Calculated properties

diamond cubic elemental silicon, pair made of the carbon interstitial and tellurium at a substitutional site, charge +2, C1 symmetry, local vibrational mode: the 2nd highest of 5; PBEsol at r²SCAN's lattice; harmonic frequency calculated in the 64-atom host supercell with one k-point: 724 cm^-1
β-Si3N4(0001) with 6.0 NH2 and 6.0 NH per nm², band of the twist of NH2 bonded to two Si (mixed with the Mo-N stretch of N bonded to Mo and Si; Si-N stretch of N bonded to Mo and Si; the lower in wavenumber of 2 such; one mode per cell) at the reacting site after the step N-MoF5* + N2H4 → N-MoF4(NHNH2)* + HF (earlier: MoF6 binds at N-H and loses F as HF; one surface proton had also moved), 1.5 nm² cell; rev-vdW-DF2 (remark: such values missed their lab check in r2SCAN+rVV10; the product may have lower forms); ν̃_harm: 1063 cm^-1
amorphous SiO₂ with 4.1 OH/nm², band of the Si-H stretch of SiH2 bonded to I and O (2 modes per cell) at the reacting site after the step O-H* + SiH2I2 → O-SiH2I* + HI, computational cell 1.5 nm² in area; PBEsol (remark: such values missed their lab check in r2SCAN+rVV10; one small patch, and a learned potential made the glass; the product may have lower forms); intensity-weighted ⟨ν̃_harm⟩: 2190 cm^-1
hydroxylated m-HfO₂(001) with 7.6 bridging OH/nm², loss peak (mostly the bend of OH bonded to two Hf) in the infrared difference spectrum (after less before, reacting groups only, field normal to the surface, 20 cm-1 line width) of the step O-H* + HfCl4 → O-HfCl3* + HCl, computational cell 1.1 nm² in area; r²SCAN+rVV10 (remark: such values missed their lab check in r2SCAN+rVV10; the product may have lower forms); ν̃_harm: 1107 cm^-1